Computed values

trigonal CsLiHgF6 (P3m1) was studied in r2SCAN meta-GGA (remark: doubtful: the average over energy may be far from the value at the Fermi level itself, and can even change the other way), where its density of states within about 0.2 eV of the Fermi level equals 0.871 states/eV per atom. Within optB88-vdW, alpha′-Ag3In is found to have a density of states within about 0.2 eV of the Fermi level of 0.315 states/eV per atom and a mean Fermi velocity of 11.87 10⁵ m/s. tetragonal LaAu2ZnGa (I-4m2) (same cell size and shape as SrAu2ZnGa) was studied in TM, where its density of states within about 0.2 eV of the Fermi level equals 0.639 states/eV per atom. Within r2SCAN+SOC, tetragonal SrCa2Cd (P4mm) is found to have a density of states within about 0.2 eV of the Fermi level of 0.944 states/eV per atom. Within HISS, YZrInGa (P4mm) is found to have a density of states within about 0.2 eV of the Fermi level of 0.618 states/eV per atom. Cu2SiSe3 (Imm2) was studied in MS2, where its density of states within about 0.2 eV of the Fermi level equals 0.067 states/eV per atom. tetragonal ZrPbTe (P4/nmm) was studied in MS0, where its density of states within about 0.2 eV of the Fermi level equals 0.277 states/eV per atom. Within r2SCAN meta-GGA, infinite-layer CaCuO2 (uniaxial [110] strain of +0.75%) is found to have a density of states within about 0.2 eV of the Fermi level of 0.174 states/eV per atom, a mean Fermi velocity of 6.778 10⁵ m/s, an energy relative to the unstrained cell of 0.675 meV/atom and a uniaxial stress, positive in tension of 2.492 GPa. Within r2SCAN+SOC, cubic YZn5 (F-43m) is found to have a density of states within about 0.2 eV of the Fermi level of 0.368 states/eV per atom. trigonal Sb2GaN2As (P3m1) (same cell size and shape as In2GaN2As) was studied in DFT (PBEsol), where its density of states within about 0.2 eV of the Fermi level equals 0.402 states/eV per atom. CoGe2 (Pnnm) (on the lattice of IrGe2) was studied in HSE12s, where its density of states within about 0.2 eV of the Fermi level equals 0.174 states/eV per atom and its largest spin moment on one atom equals 1.467 μB. Within PBEsol+U, cubic Zn2Sc6O (Fm-3m) is found to have a density of states within about 0.2 eV of the Fermi level of 0.809 states/eV per atom.